wurtzite gallium nitride in P63mc, hexagonal, calcium-vacancy pair (Ca_Ga–V_N), total magnetic moment 0 μB for q = +2 and 1 μB for q = +1
functional: DD-r2SCAN
remark: such barriers missed their lab check, and real ones can be far lower
Marcus activation energy for electron capture by the defect in charge state +2: 0.84 eV
height of the crossing point above the initial-state minimum in the configuration coordinate diagram, hole capture at q = +1: 0.02 eV
non-radiative hole-capture barrier by Marcus theory, starting from charge state +1: 0.01 eV

bare wurtzite ZnO(10-10), ordered monolayer of the phosphonic acid C8H19O3P (R-PO(OH)2 → RPO3H* + H*, R = octyl, H* on a surface anion), 2.39 × 10¹⁴ molecules/cm², 2 per cell
functional: rev-vdW-DF2
remark: not checked against measurements; protons moved, so the layer isn't quite the equation's product
energy of reaction per attached molecule starting from the unfunctionalised substrate and the gas (negative if downhill): -3.74 eV
grafting energy per unit area from the vapour onto the ungrafted surface (negative = favourable): -8.9 eV/nm²

β-Si3N4(0001) with 6.0 NH2 and 6.0 NH per nm², reaction N-H* + Zr(NMe2)4 → N-Zr(NMe2)3* + HNMe2 (first ligand exchange), 1.50 nm² cell
functional: r2SCAN+rVV10
remark: this method missed its lab check on barriers
transition-state energy relative to the adsorbed state: 0.69 eV
apparent barrier referenced to separated reactants: -0.24 eV
barrier for the back reaction of the adsorbed products: 0.56 eV
overall kinetic barrier for reaction and desorption (largest cumulative climb between any state and a later one): 0.69 eV

bilayer α-In2Se3 with AcBbA BcCaB stacking (tetrahedral sides facing each other), compressed along the stacking direction at 2 GPa, stacking written bottom first, anions in caps
functional: HSE06-D3(BJ) on r2SCAN+rVV10 geometries
remark: not checked against measurements; a layer's own planes slip at some shifts, so it may keep its form only by symmetry
out-of-plane potential difference (top minus bottom, in vacuum): -0.5 mV

hydroxylated monoclinic HfO2(-111), with 2.3 terminal OH and 2.3 bridging OH per nm², band of the bend of OH bonded to two Hf (mixed with the Hf-O stretch of OH bonded to two Hf; the 4th highest in wavenumber of 5 such; one mode per cell) at the reacting site after the step O-H* + HfBr4 → O-HfBr3* + HBr, 1.3 nm² cell
functional: r2SCAN+rVV10
remark: not checked against measurements; the product may have lower forms; less sure, as it couples to atoms that were held
IR band intensity per simulation cell (electric field along the surface normal): 0.2 km/mol

alpha-alumina, carbon-hydrogen pair (C_Al–H_i), -1 charge state, S = 1/2, symmetry close to C1
functional: PBEsol on HSE06 geometries
remark: this charge is never the stable one
net unpaired spin on all aluminum atoms combined: 0.03 electrons
net unpaired spin on all carbon atoms combined: 0.66 electrons
net unpaired spin on all hydrogen atoms combined: 0.03 electrons
net unpaired spin on all oxygen atoms combined: 0.28 electrons

a free-standing (100) film of 3 cation layers cut from polar orthorhombic (Pca21) ZrO2, polar axis c, bare
functional: r2SCAN+rVV10
remark: this method missed its lab check; the film left that phase as it relaxed, and what it became depends on the search
interlayer relaxation between cation layers 1 and 2 relative to the bulk (numbered from the surface, averaged over both faces): 0.9 %

a-InGaZnO (In:Ga:Zn = 2:1:1), H atom (neighbours Zn at 1.61 Å (which has 3 O), Zn at 1.73 Å (3 O); nearest O at 2.55 and 2.75 Å) at interstitial H (charge -1; as H on metal; nearest metals Zn at 1.6 Å, Zn at 1.7 Å, In at 2.6 Å, Ga at 2.9 Å and Zn at 3.2 Å)
functional: LAK on r2SCAN geometries
remark: such values missed their lab check, which had only other elements; a learned potential made the glass; usually not the lowest form at this charge; includes a lasting rearrangement of the glass
quadrupolar coupling C_Q(²H): 0.060 MHz
EFG asymmetry parameter η: 0.64

ZnInGaO4 (indium gallium zinc oxide) in R3m, rhombohedral, chromium substitutional on zinc (Cr_Zn)
functional: r2SCAN meta-GGA
number of unpaired spins in charge state +4: 0.0
number of unpaired spins in charge state +3: 1
number of unpaired spins in charge state +2: 2
number of unpaired spins in charge state +1: 3
local magnetic moment on the Cr atom in charge state +3, within its PAW sphere: 0.99 μ_B
local magnetic moment on the Cr atom in charge state +2, within its PAW sphere: 1.83 μ_B

amorphous InGaO_x (In/Ga = 1/1), O atom (neighbours Ga at 1.88 Å (which has 4 O), In at 2.05 Å (5 O), In at 2.23 Å (6 O); 2.46 Å from the defect) at an O vacancy (charge +1; the missing O was bonded to 1 In and 2 Ga; nearest metals Ga at 1.7 Å, Ga at 2.0 Å, In at 2.3 Å, In at 3.5 Å and In at 3.5 Å)
functional: r2SCAN meta-GGA
remark: a learned potential made the glass; this form is never the stable one in HSE06
Ns↑ − Ns↓ in the atom's PAW sphere: 0.007 electrons
spin-up minus spin-down p occupancy of the atom's PAW sphere: 0.052 electrons

gas-phase dissociative ionization e⁻ + Ti(NEtMe)3 → Ti(NEtMe)2 + NEtMe⁺ (rearranged) + 2 e⁻
functional: PBE0-D3(BJ)//ωB97X-D3(BJ)
remark: not checked against measurements
0 K thermochemical limit for the reaction: 8.65 eV

amorphous GaZnO_x (Ga/Zn = 5/1), O atom (bonded to 3 Ga; to 2 Ga without the defect; 2.97 Å from the defect) at an O vacancy (charge 0; the missing O was bonded to 3 Ga; nearest metals Ga at 1.4 Å, Ga at 1.5 Å, Ga at 2.1 Å, Ga at 3.2 Å and Ga at 3.3 Å)
functional: r2SCAN meta-GGA
remark: not checked against measurements; a learned potential made the glass; with the core hole its sign may differ
initial-state contribution to the O 1s binding energy shift from the average over O atoms in the defect-free film: 0.12 eV
initial-state oxygen 1s core-electron binding energy minus that of the same atom without the defect: 1.20 eV

reaction Ir(Me-amd)(CO)2* → Ir(Me-amd)(CO)* + CO* on Al/Ir-terminated IrAl(110), Me-amd: N,N'-dimethylacetamidinate
functional: harmonic transition-state theory on RPBE//rev-vdW-DF2
log10 k_fwd (s⁻¹) at 200 °C: 13.0
log10 k_fwd (s⁻¹) at 300 °C: 13.1
log10 k_fwd (s⁻¹) at 400 °C: 13.1
log10 of the reverse rate constant in s⁻¹ at 300 °C, per site at unit coverages: 5.3
log10 of the reactive sticking coefficient at 300 °C: -0.5

one molybdenum atom on an unsupported, defect-free monolayer of 1H-MoS2
functional: rev-vdW-DF2 on r2SCAN+rVV10 geometries
remark: not checked against measurements; the saddle is unconfirmed; a trap on the path costs more to leave; assumes that the spin changes freely
penetration barrier through the sheet from the landing site: 1.87 eV

isolated neutral Xe–Pb atom pair, zero of energy at infinitely separated atoms, lowest electronic state obtained
functional: scalar-relativistic PBE0
remark: not checked against measurements
interaction potential at an internuclear distance of 0.4 Å: 9327.9 eV
interaction potential at an internuclear distance of 0.45 Å: 6566.3 eV
interaction potential at an internuclear distance of 0.5 Å: 4784.5 eV
interaction potential at an internuclear distance of 0.6 Å: 2689.4 eV
interaction potential at an internuclear distance of 0.7 Å: 1573.6 eV
interaction potential at an internuclear distance of 0.8 Å: 969.2 eV

Co (cobalt) in P63/mmc, hexagonal, [1-100]-oriented open step edge on the (0001) face, stepped (11-26) face without reconstruction, monolayer steps, 3.7 Å terrace width, two alternating step edges averaged
functional: RPBE on rescaled PBEsol geometries
remark: the same calculation in r2SCAN+rVV10 missed its lab check
formation energy per step-edge period: 740 meV
formation energy per unit length of step edge: 169.8 meV/Å

adsorbed aniline on the bare (111) surface of rhodium, associative (non-dissociative) adsorption at 1.01 nm⁻²
functional: r2SCAN+rVV10
closest bonding distance of adsorbate C to surface Rh: 2.12 angstrom
closest bonding distance of adsorbate N to surface Rh: 2.17 angstrom
largest adsorption-induced change in C-C bond length: 0.079 angstrom
largest Δd(C-N) on adsorption: 0.048 angstrom

the gas-phase dissociative ionization e⁻ + CFI → CF + I⁺ + 2 e⁻
functional: r2SCAN-D4//ωB97X-D3(BJ)
0 K thermochemical limit for the reaction: 12.48 eV

bare TiN(100) surface, reaction MoF6 → MoF5* + F* at a full inhibitor layer of butylphosphonic acid (bound by BuPO3H2 → PC4H10O3* + ½ H2; 5.6 per nm²), cell footprint 1.78 nm², gas pressure set to 10 Pa
functional: transition-state theory on rev-vdW-DF2//r2SCAN+rVV10
remark: not checked against measurements; from a constrained structure, not a true saddle; its electronic state is in doubt; the adsorbed precursor is ionized, so this holds only at about one per cell; with estimated vibrations
log10 of the rate constant from the adsorbed state in s⁻¹ at 400 °C: -39.8

Ta adatom on Cu(111)
functional: RPBE
remark: the same calculation in r2SCAN+rVV10 missed its lab check on metal adatoms
adsorption energy relative to the free atom (negative = bound): -3.331 eV

substrate-free HfO2 film 6 cation layers thick, cut parallel to the (-111) plane of the monoclinic P21/c crystal, bare, doped with 1 Si for Hf per 44 Å² cell, dopants in the second cation layer
functional: r2SCAN+rVV10
remark: not checked against measurements
energy of solution of silicon from α-cristobalite, releasing monoclinic HfO2: 2.039 eV per Si
doping-induced shift of the dopant-side vacuum level relative to the far-side vacuum level: -0.10 eV

gas-phase dissociative electron attachment e⁻ + Sn(iPr)(NMe2)2 → Sn(iPr)(NMe2)⁻ + NMe2
functional: B2GP-PLYP-D3(BJ)//ωB97X-D3(BJ)
remark: not checked against measurements
0 K thermochemical limit for the reaction: 0.59 eV

gas-phase dissociative ionization e⁻ + GaH3(OMe2) → GaH2(OMe2)⁺ + H + 2 e⁻
functional: ωB97M-V//ωB97X-D3(BJ)
remark: not checked against measurements
0 K thermochemical limit for the reaction: 8.95 eV

3C-SiC (F-43m) with Ge on 1.56% of the C sites (7.6×10²⁰ cm⁻³), periodic array of neutral dopants, at the undoped r2SCAN lattice, site symmetry -43m
functional: r2SCAN meta-GGA
remark: not checked against measurements
average Ge nearest-neighbor distance: 2.156 angstrom
distance of Ge from the ideal lattice position: 0.00 angstrom
mean radius R1 of the replaced atom's first coordination shell in the dopant-free host: 1.887 angstrom